Simulation summary

Calculations on tetragonal LaAg2Si2 (space group I4/mmm) (at the r2SCAN equilibrium geometry) with r²SCAN + SOC + Boltzmann transport with a constant mean free path (remark: the same calculation in r2SCAN missed its lab check) yield an ordinary weak-field Hall coefficient at 295 K (negative if electron-like) (field along a) of 4.98 ×10⁻¹⁰ m³/C, an ordinary weak-field Hall coefficient at 295 K (negative if electron-like) (field along c) of 1.95 ×10⁻¹⁰ m³/C and an ordinary weak-field Hall coefficient at 295 K (negative if electron-like) (averaged over directions) of 3.97 ×10⁻¹⁰ m³/C.